DFT (PBE) predicts that Si₅Sn (space group P-3m1, No. 164) has a DOS within ~0.4 eV of EF of 0.093 states/eV per atom.
vdW-DF-cx predicts that As₃La₄ (space group I-43d, No. 220) has a DOS within ~0.4 eV of EF of 0.811 states/eV per atom.
r2SCAN meta-GGA gives B1 hafnium(III) nitride a DOS within ~0.4 eV of EF of 0.285 states/eV per atom, an isotropic shear modulus μ (Hill approximation) of 168.9 GPa, a Hill-averaged Young's modulus of 424.6 GPa, a C11 of 507.3 GPa, a C12 of 238.7 GPa and a C13 of 125.0 GPa. In experiments on HfN (Fm-3m), the shear modulus is 174 GPa (rock salt), the Young's modulus is 498 GPa (rock salt, orientation average from single-crystal elastic constants), the C11 is 679 GPa (rock salt) and the C12 is 119 GPa (rock salt).
r2SCAN meta-GGA gives As₂Ga₆PSb₃ (space group P31m, No. 157) a DOS within ~0.4 eV of EF of 0.030 states/eV per atom.
DFT (PBEsol) predicts that O₆Os₂Rb (space group Fd-3m, No. 227) (ε_[001] = +3%, uniaxial) has a DOS within ~0.4 eV of EF of 0.625 states/eV per atom, an elastic strain energy of 6.817 meV/atom and a longitudinal stress in uniaxial tension (+) or compression (−) of 5.253 GPa.
r2SCAN meta-GGA gives HfNbO₇Y₂ (space group Cm, No. 8) a DOS within ~0.4 eV of EF of 0.148 states/eV per atom.
SCAN predicts that ordered PtS₀.₇₅Se₀.₇₅Te₀.₅ (space group Pm, No. 6) has a DOS within ~0.4 eV of EF of 0.194 states/eV per atom.
DFT (PBE) gives AlIn₂N₂P (space group Pm, No. 6) a DOS within ~0.4 eV of EF of 0.063 states/eV per atom.